Simulation summary

* Si-H bond oxidation by aqueous ClO⁻ (SiGe cluster model SiH$_2$(GeH$_3$)-H), stepwise oxidation mechanism, 3 additional explicit waters, etchant concentration 1 mol/L: r2SCAN-D4/SMD//B3LYP-D4 (remark: this method missed its lab check; the change with temperature is unreliable; only the oxidant's O transfer was searched, and its Cl transfer may be much faster) log10 of the Eyring rate constant per bond (s⁻¹) at 80 °C and 1 M etchant 5.2
* a Si dangling bond (backed by three Si) near the interface of HfO2 on Si(001), 0.7 Å into the Si from interface 2, the lower (001) face of Si against HfO2, total charge 0, reaction: Si-H + NH3 → Si-NH2 + H2: RPBE + transition-state theory with a kT/h prefactor (remark: one path at one site in one model; an end point may not be fully relaxed; more than one step, with one saddle converged; not checked against measurements) common logarithm of the forward rate coefficient in s⁻¹, with zero-point correction, at 125 °C 0.4, common logarithm of the forward rate coefficient in s⁻¹, with zero-point correction, at 400 °C 5.7
* clean Al(111), ordered monolayer of the alkyne C12H5F17 (R-C≡CH → RCC* + ½ H2, R = 1H,1H,2H,2H-perfluorodecyl), 1-molecule cell, 2.9 molecules/nm²: rev-vdW-DF2 number of gauche defects in the tails 0 per cell, average number of bonds anchoring the adsorbate to the surface 2 per molecule, bond length ⟨r(C_mol–Al_surf)⟩ 2.15 Å
* alpha-Al2O3 [R-3c], F on O's site next to Zn on Al's site, charge -1, spin 1/2, about C1 symmetry, nucleus: Al with 5 O at 1.83 to 2.00 Å, 3.27 Å from the atom with the most spin: r2SCAN on HSE06 geometries (remark: this charge is never the stable one; the sign means little, as η is near 1) ²⁷Al C$_Q$ -3.09 MHz
* reaction Co(Me-amd)* + H* → Co* + HMe-amd* on Co/Si-terminated CoSi2(110), HMe-amd: N,N'-dimethylacetamidine, Me-amd: N,N'-dimethylacetamidinate: harmonic transition-state theory on optB88-vdW//rev-vdW-DF2 (remark: the same calculation in rev-vdW-DF2 missed its lab check on barriers) common logarithm of the rate constant of the forward reaction in s⁻¹ per site, at 200 °C and unit coverages 1.6, common logarithm of the rate constant of the forward reaction in s⁻¹ per site, at 300 °C and unit coverages 3.6, common logarithm of the rate constant of the forward reaction in s⁻¹ per site, at 400 °C and unit coverages 5.0, log10(k$_{rev}$/s⁻¹) at 300 °C, per site at unit coverages 2.6
* amorphous In-Ga-Zn-O (In:Ga:Zn = 4:1:1), O atom (neighbours In at 2.14 Å (which has 5 O), In at 2.20 Å (6 O), In at 2.26 Å (6 O), In at 2.27 Å (5 O); 3.6 Å from the defect) at an O vacancy (charge +2; the missing O was bonded to 3 In; nearest metals In at 2.3 Å, In at 2.4 Å, In at 2.8 Å, In at 3.6 Å and In at 3.6 Å): HSE06 on r2SCAN geometries (remark: such values missed their lab check; a learned potential made the glass; includes a lasting rearrangement of the glass) ¹⁷O quadrupolar coupling constant C_Q -1.55 MHz, asymmetry η$_Q$ of the quadrupole coupling tensor 0.58
* OH-terminated amorphous InGaZnO$_4$ (6.9 OH nm⁻²), band of the bend of OH bonded to two Zn (mixed with the Mo-O stretch of O bonded to Ga and Mo; the 2nd highest in wavenumber of 3 such; one mode per cell) at the reacting site before the step O-MoO2Cl* + H2O → O-MoO2(OH)* + HCl (earlier: MoO2Cl2 binds at O-H and loses Cl as HCl), supercell cross-section 1.2 nm²: DFT (PBEsol) (remark: such values missed their lab check in r2SCAN+rVV10; one small patch, and a learned potential made the glass) vibrational frequency in the harmonic approximation 777 cm-1
* two-atom system of uncharged Si and W in free space, lowest-lying state found, central collision (b = 0), energy in the centre-of-mass frame: scalar-relativistic CCSD(T) (remark: not checked against measurements) r$_{min}$ at 300 eV 0.796 Å
* 4H-SiC, $\mathrm{N_{C}}$-$\mathrm{Mg_{Si}}$ pair, 4H polytype, charge +1, spin 1, on the hexagonal site of C and the quasi-cubic site of Si, about Cs symmetry, nucleus: Si with 4 C at 1.85 to 1.88 Å, 1.85 Å from the atom with the most spin, mean of 2 alike, the lower in isotropic coupling's size of 2 such: DD-PBE0 on HSE06 geometries (remark: the isotropic part lacks core polarization) A$_{iso}$(²⁹Si) 10.7 MHz, anisotropic part b of the silicon-29 hyperfine interaction (where A∥ = a + 2b) -0.54 MHz
* hydroxylated monoclinic ZrO2(001), with 7.5 bridging OH per nm², band of the bend of OH bonded to two Zr (the 3rd highest in wavenumber of 4 such; 3 modes per cell) at the reacting site before the step O-H* + SiMe3(NMe2) → O-SiMe3* + HNMe2, 1.1 nm² cell: DFT (PBEsol) (remark: not checked against measurements; less sure, as it couples to atoms that were held) infrared intensity per cell for polarization perpendicular to the surface 48 km/mol
* glassy Ga$_2$O$_3$, O atom (bonded to 3 Ga; 2.78 Å from the defect) at an O vacancy holding two H (charge 0; as two H on metals; the missing O was bonded to 3 Ga; nearest metals Ga at 1.8 Å, Ga at 1.9 Å, Ga at 2.0 Å, Ga at 2.8 Å and Ga at 3.2 Å): r2SCAN meta-GGA (remark: such values missed their lab check; a learned potential made the glass) ¹⁷O quadrupolar coupling constant C_Q 5.36 MHz, asymmetry η$_Q$ of the quadrupole coupling tensor 0.41
* clean Ti(0001), ordered monolayer of the carboxylic acid C13H26O2 (R-COOH → RCOO* + ½ H2, R = dodecyl): optB88-vdW on rev-vdW-DF2 geometries (remark: this kind of calculation missed its lab check; r2SCAN+rVV10's magnetism here may be an artefact; at one density or more, a carboxylate has bent over, and binds through its carbon too; at one density or more, without spin, though the layer may be magnetic) most stable coverage by energy per molecule (among 3.85, 4.49 and 5.39) 4.49 molecules/nm²
* AlN, $\mathrm{Ni_{Al}}$, charge +1, spin 1, about C3v symmetry, nucleus: Al with 4 N at 1.89 Å, 5.03 Å from the atom with the most spin: r2SCAN on HSE06 geometries (remark: may be spin-contaminated; the isotropic part lacks core polarization) ²⁷Al Fermi contact coupling A$_{iso}$ -0.37 MHz, b(²⁷Al) = (A$_∥$ − A$_{iso}$)/2 0.09 MHz
* reaction HCl* → Cl* + H* on Ni-terminated δ-Ni2Si(100) (axes b < a < c) precovered with 5.7 Cl per nm², cell cross-section 1.05 nm^2: harmonic transition-state theory on optB88-vdW//rev-vdW-DF2 (remark: the same calculation in rev-vdW-DF2 missed its lab check on clean surfaces' barriers; an adsorbed state may be short-lived) base-10 logarithm of the forward reaction rate constant in s⁻¹ at 200 °C 9.9, base-10 logarithm of the forward reaction rate constant in s⁻¹ at 300 °C 10.6, base-10 logarithm of the forward reaction rate constant in s⁻¹ at 400 °C 11.0
* Y-doped wurtzite AlN with Y on 8.33% of cation sites, uniform switching path through layered-hexagonal, (0001) film, ε$_{biax}$ = +2%, one quasirandom Al$_{44}$Y$_4$N$_{48}$ cell: r2SCAN meta-GGA (remark: the same calculation in r2SCAN+rVV10 missed its lab check; real films switch at far lower fields) intrinsic E$_c$ from the steepest slope of the path (forward) 27.7 MV/cm, backward intrinsic coercive field (maximum-slope estimate from the switching path) 27.6 MV/cm
* zinc blende AlN with Mg on 8.33% of the cation sites and Sn on 8.33% of the cation sites, stress-free, one quasi-random Al40Mg4Sn4N48 cell: r2SCAN+rVV10 effective coordination number (ECN) of Al 4.0, average first-shell bond length of Al 1.896 Å, effective coordination number (ECN) of Sn 4.0, average first-shell bond length of Sn 2.046 Å, effective coordination number (ECN) of Mg 4.0, average first-shell bond length of Mg 2.044 Å
* gaseous As(NH2), name: amidoarsenic: binary-encounter-Bethe (BEB) theory on G0W0 levels//ωB97X-D3(BJ) (remark: not checked against measurements; a ground state's spin is unsure) electron energy at the ionization cross section maximum 62 eV
* GaN, $\mathrm{In_{Ga}}$-$\mathrm{F_{N}}$ pair, charge +1, spin 1/2, about Cs symmetry, nucleus: N with 3 Ga at 1.92 to 1.93 Å and 1 In at 2.12 Å, 2.12 Å from the atom with the most spin, mean of 2 alike: HSE06 hybrid DFT (remark: this charge is never the stable one) ¹⁴N HFC principal value A$_{ii}$ (lowest in magnitude) 15.1 MHz, ¹⁴N A-tensor eigenvalue of intermediate magnitude 15.2 MHz, ¹⁴N HFC tensor principal value of greatest magnitude 24.0 MHz, core spin-polarisation contribution to the ¹⁴N Fermi contact term -2.65 MHz
* SiCl on the Si-terminated (10$\bar{1}$2) surface of NbSi$_2$ precovered with 3.9 N/nm², cell cross-section 1.53 nm^2: r2SCAN+rVV10//rev-vdW-DF2 (remark: the same calculation in rev-vdW-DF2 missed its lab check on clean surfaces; the surface itself rearranges; the layer has a lower arrangement that the search missed; the search may have missed a lower arrangement of the layer) ΔE$_{form}$ with SiH$_4$, HCl and H$_2$ gases as the energy reference -1.52 eV, change in adsorbate binding energy from the clean surface (positive = weakened, negative = strengthened) 0.15 eV
* hydrolysis of the Si–Br bond in Si(SiH$_3$)$_3$–Br (a cluster model of halogen-etched silicon) in aqueous solution, no extra explicit H2O, [etchant] = 1 M, direct route, no adduct: ωB97M-V/C-PCM//B3LYP-D4 (remark: this method missed its lab check) Gibbs energy change ΔG for forming the prereaction complex from the separated reactants at 25 °C 13.3 kJ mol⁻¹, G(product complex) − G(separated reactants) at 25 °C 39.4 kJ mol⁻¹
* otherwise uncovered (110) surface of AlAs, reaction AsH2C(CH3)3(g) + CH3* → AsHC(CH3)3* + CH4(g) (exchange with a surface group; the molecule's H atom bonds to the surface group's C atom, and the rest of the molecule stays on the surface) at a surface Al atom, H on an adjacent As, 1.36 nm² surface cell: HSE06-D3(BJ)//r2SCAN+rVV10 (remark: not checked against measurements) forward reaction barrier from the adsorbed state 1.17 eV, apparent barrier referenced to separated reactants -0.39 eV, reverse barrier from the adsorbed products 0.84 eV
* amorphous In-Zn oxide (In:Zn = 1:1), In atom (bonded to 5 O; 3.85 Å from the defect) at an O vacancy (charge 0; the missing O was bonded to 2 In and 2 Zn; nearest metals In at 1.4 Å, Zn at 1.7 Å, In at 2.6 Å, Zn at 2.7 Å and Zn at 3.0 Å): r2SCAN meta-GGA (remark: such values missed their lab check, which had only other elements; a learned potential made the glass; it may ionize in a larger cell) ¹¹⁵In nuclear quadrupole coupling constant (C_Q) 324 MHz, asymmetry η$_Q$ of the quadrupole coupling tensor 0.33
* amorphous In-Ga-Zn-O (In:Ga:Zn = 3:2:1), Ga atom (bonded to 5 O; to 4 O without the defect; 3.95 Å from the defect) at an O vacancy holding one H (charge +1; as H on metal; the missing O was bonded to 3 In and 1 Ga; nearest metals In at 2.1 Å, In at 2.3 Å, In at 2.3 Å, Ga at 2.4 Å and Ga at 3.7 Å): r2SCAN meta-GGA (remark: such values missed their lab check; a learned potential made the glass) quadrupole interaction constant C_Q of the ⁷¹Ga nucleus -8.1 MHz, asymmetry η$_Q$ of the quadrupole coupling tensor 0.47
* Hf$_2$Si$_2$O$_5$N$_2$ with an amorphous structure, one H2O molecule, most stable location in one simulation box, center-to-nearest-atom distance in undisturbed glass: 2.21 Å, shortest contact: H···O 1.48 Å: r2SCAN on r2SCAN+rVV10 geometries (remark: not checked against measurements; a learned potential made the glass; for the intact gas, which may also react with the glass) binding energy of the dissolved species in the host (free gas as zero, negative if bound) -1.10 eV
* Ta2Si [I4/mcm], free-standing 1.03 nm thick (100) film, 10 atomic layers, both faces Si-terminated, 300 K, current along [001], by projection on atomic spheres: r2SCAN meta-GGA fraction of the ballistic conductance carried by layer 1 from the top (Si) 3.5 %, fraction of the ballistic conductance carried by layer 2 from the top (Ta) 16.1 %, fraction of the ballistic conductance carried by layer 3 from the top (Ta) 15.1 %, fraction of the ballistic conductance carried by layer 4 from the top (Si) 1.4 %, fraction of the ballistic conductance carried by layer 5 from the top (Ta) 13.9 %
* intermediate in the aqueous cleavage of the Si-N bond of SiH(OH)2-NHSiH3 (a cluster model of silicon nitride) by HF with HCl, 3 further explicit waters, etchant at 1 mol/L, its parts already together, associative path; at this point: adduct: ωB97M-V/SMD//B3LYP-D4 Wiberg bond index of the Si–N bond to the leaving group 0.38, intrinsic atomic orbital (IAO) charge on the Si center 1.67 e, IAO charge on the leaving N -0.95 e, Si–F Wiberg index for the newly created bond 0.51
* Be substituting for Ir in amorphous Ir$_{45}$Ta$_{55}$, sample mean, one value per site: r2SCAN meta-GGA (remark: this method missed its lab check; a learned potential made the glass; only 2 sites gave a value; sites were chosen for an easy hop of the host's atom) activation energy of the vacancy hop relative to that of Ir itself (difference in barriers minus vacancy binding) 0.35 eV
* 2×1-reconstructed (100) face of silicon with one hydrogen atom chemisorbed on every dimer atom, band of the skeletal bend at Si bonded to B and three Si (mixed with the torsion of BH2 bonded to B; motion of the slab's own bonds; one mode per cell) at the reacting site after the step Si-H* + B2H6 → Si-B2H5* + H2, supercell cross-section 1.2 nm²: r2SCAN+rVV10 (remark: the product may have lower forms) portion of the band attributable to the stated motion 27 %
* ZrO$_2$:Ba (Pca2₁, 6.25% cation-site substitution, 3.12% of O sites vacant for charge balance), biaxially strained (+2%) (001) film, single Zr$_{30}$Ba$_2$O$_{62}$ SQS, coherent polarization reversal, O-crossing path through Pbcm (cation planes traversed): r2SCAN+rVV10 average anion displacement relative to the cations 0.710 Å, path-averaged Z* per anion -2.08 e
* GeH4 adsorbed on bare rutile TiO2(110), coverage 0.87 per nm², intact: RPBE-D3//r2SCAN+rVV10 (remark: not checked against measurements; depends on the slab's thickness; at best metastable, as a reacted form is lower in r2SCAN+rVV10) adsorption energy E$_{ads}$ (negative = exothermic) -0.47 eV
* amorphous oxide of In and Ga in the atomic ratio 1:2, Ga atom (bonded to 5 O; 3.47 Å from the defect) at an O vacancy with two H 3.5 and 4.1 Å away (charge 0; as two H on metals; the missing O was bonded to 1 In and 2 Ga; the metals nearest to the vacant site are Ga at 2.0 Å, In at 2.0 Å, Ga at 2.3 Å, In at 3.0 Å and In at 3.5 Å): r2SCAN meta-GGA (remark: such values missed their lab check; a learned potential made the glass) quadrupole interaction constant C_Q of the ⁷¹Ga nucleus 14.2 MHz, asymmetry η$_Q$ of the quadrupole coupling tensor 0.07
* zinc-blende SiGe [F-43m], Ni on Si's site, an ordered alloy, in its lowest form at each charge: r2SCAN meta-GGA (remark: the spin is unsure; not checked against measurements) lowest eigenvalue of the elastic dipole tensor in charge state -1, with the Fermi level at the VBM (positive for lattice expansion) -8.9 eV, middle of the three eigenvalues of the elastic dipole P, charge state q = -1, Fermi level pinned at the VBM, P > 0 for expansion -3.4 eV, highest elastic dipole principal value for the defect with charge -1, Fermi level at the top of the valence band (expansion positive) 4.2 eV